We ran the study of doping limits (r²SCAN, against HSE06's band edges) on tetragonal Al₃CdCu₂PS₅ [P4̄] and found that its p-type doping limit above the valence-band top is 1.12 eV, its n-type doping limit below the conduction-band bottom is 1.08 eV and its lower doping limit is 1.08 eV. We ran the study of doping limits (r²SCAN, against HSE06's band edges) on tetragonal Al₂GeTe [I4̄2d] and found that its p-type doping limit above the valence-band top is 0.21 eV, its n-type doping limit below the conduction-band bottom is 0.28 eV and its lower doping limit is 0.21 eV. When triclinic Al₅Si₁₈C₂₀PN₄ [P1] is calculated with the study of doping limits (r²SCAN, against HSE06's band edges), the p-type doping limit above the valence-band top is 1.13 eV, the n-type doping limit below the conduction-band bottom is 0.89 eV and the lower doping limit is 0.89 eV. When Zn3ScN3 [P63/mmc] is calculated with the study of doping limits (r²SCAN, against HSE06's band edges), the p-type doping limit above the valence-band top is 0.43 eV, the n-type doping limit below the conduction-band bottom is 0.41 eV and the higher doping limit is 0.43 eV. When rhombohedral ordered SnSe₀.₅S₀.₅ [R3m] is calculated with the study of doping limits (r²SCAN+rVV10, against HSE06's band edges), the p-type doping limit above the valence-band top is -0.68 eV and the n-type doping limit below the conduction-band bottom is 0.37 eV. We ran the study of doping limits (r²SCAN, against HSE06's band edges) on delafossite AgInO2 [R-3m] and found that its p-type doping limit above the valence-band top is -0.38 eV and its n-type doping limit below the conduction-band bottom is -0.86 eV. When LiZn2GaO4 [Pmn21] is calculated with the study of doping limits (r²SCAN, against HSE06's band edges), the p-type doping limit above the valence-band top is 1.45 eV and the n-type doping limit below the conduction-band bottom is -0.31 eV. When rhombohedral GeS [R3̄] is calculated with the study of doping limits (r²SCAN+rVV10, against HSE06's band edges), the p-type doping limit above the valence-band top is -0.66 eV and the n-type doping limit below the conduction-band bottom is 0.04 eV. When tetragonal Sn₂Zn₂MgLiNaS₈ [P4̄] is calculated with the study of doping limits (r²SCAN, against HSE06's band edges), the p-type doping limit above the valence-band top is 1.54 eV, the n-type doping limit below the conduction-band bottom is 0.56 eV and the lower doping limit is 0.56 eV. When rhombohedral ordered Hg₀.₈Cd₀.₂S [R3m] is calculated with the study of doping limits (r²SCAN, against HSE06's band edges), the p-type doping limit above the valence-band top is 0.19 eV and the n-type doping limit below the conduction-band bottom is -0.92 eV. When rhombohedral Ga₄Cu₃PS₆ [R3] is calculated with the study of doping limits (r²SCAN, against HSE06's band edges), the p-type doping limit above the valence-band top is 0.12 eV, the n-type doping limit below the conduction-band bottom is 0.75 eV and the lower doping limit is 0.12 eV. We ran the study of doping limits (r²SCAN+rVV10, against HSE06's band edges) on tetragonal CuBiPbO₂S [P4/nmm] and found that its p-type doping limit above the valence-band top is 0.08 eV and its n-type doping limit below the conduction-band bottom is 0.58 eV. When tetragonal SiS₂ [I4̄2d] is calculated with the study of doping limits (r²SCAN+rVV10, against HSE06's band edges), the p-type doping limit above the valence-band top is -0.25 eV. We ran the study of doping limits (r²SCAN, against HSE06's band edges) on rhombohedral HgCaO₂ [R3̄m] and found that its p-type doping limit above the valence-band top is -0.21 eV and its n-type doping limit below the conduction-band bottom is 0.07 eV. When tetragonal SnHf₂GeO₈ [I4̄2m] is calculated with the study of doping limits (r²SCAN, against HSE06's band edges), the p-type doping limit above the valence-band top is 1.67 eV and the n-type doping limit below the conduction-band bottom is -0.11 eV. We ran the study of doping limits (r²SCAN, against HSE06's band edges) on orthorhombic Li₆Na₂KSb₃ [Immm] and found that its p-type doping limit above the valence-band top is -0.61 eV and its n-type doping limit below the conduction-band bottom is 0.84 eV.